Calculated properties

rock-salt OZn (space group Fm-3m, cubic) by GGA-PBE (remark: doubtful: it includes the strain energy of another functional's geometry) -> energy difference ΔE with respect to the zincblende phase 136.8 meV per atom
ZnSe (space group P4/nmm) by r²SCAN+D3(BJ) (remark: doubtful: it includes the strain energy of another functional's geometry) -> energy difference ΔE with respect to the zincblende phase 199.2 meV per atom
wurtzite CdS (space group P63mc, hexagonal) by TPSS (remark: doubtful: it includes the strain energy of another functional's geometry) -> energy difference ΔE with respect to the zincblende phase -3.74 meV per atom
2H-GaP by revPBE (remark: doubtful: it includes the strain energy of another functional's geometry) -> energy difference ΔE with respect to the zincblende phase 9.09 meV per atom